{"formula": "Cu2SiTe3", "sg": "Fdd2", "xc": "PBEsol", "enthalpy of formation [eV/atom]": 0.0}
{"formula": "Ca2PbI6", "sg": "P-31m", "xc": "rVV10", "elastic stiffness coefficient c13 [GPa]": 10.72, "elastic stiffness coefficient c33 [GPa]": 22.98, "elastic stiffness coefficient c44 [GPa]": 7.19, "ν_VRH": 0.292}